Simulation summary

the aqueous oxidation of the Si-Si bond of SiF3-Si(SiH3)(GeH3)2 (a cluster model of SiGe) by HO2⁻, 3 further explicit waters, etchant at 1 mol/L, multistep oxidation / PBE0-D3(BJ)/SMD//B3LYP-D4 (remark: this method missed its lab check; the change with temperature is unreliable) / log₁₀(k_TST/s⁻¹) per bond (80 °C, [etchant] = 1 M) 6.9